Formula & Space group & System & Method & Remark & Result \\
\hline
Ba2IrO4 & P4/mmm & neutral Ba vacancy, 28-atom cell & DFT-r2SCAN & not the ground state; doubtful & net spin moment of the cell 10 μB; largest spin moment on one atom 1.075 μB \\
AlB2N3 & P63/mcm & sheet, 1 layer & DFT-r2SCAN & - & ionization energy 5.65 eV \\